crystal	space group	system	method	electronic density of states near the Fermi level (within about 0.4 eV) [states/eV per atom]
ReO3	P6322, no. 182	Nb_Re, under +1.5% of biaxial strain in the (0001) plane, 8.33% Nb	PBE	0.253